Formula; Space group; System; Method; Remark; Density of states within about 0.4 eV of the Fermi level [states/eV per atom]
ordered TiNiGe₀.₅Si₀.₅; #11; -; DFT (PBEsol); doubtful: the average over energy may be far from the value at the Fermi level itself, and can even change the other way; 0.571
AgIn₃; #194; Ni_{Ag}, 1 in 6; DFT (PBE); -; 0.431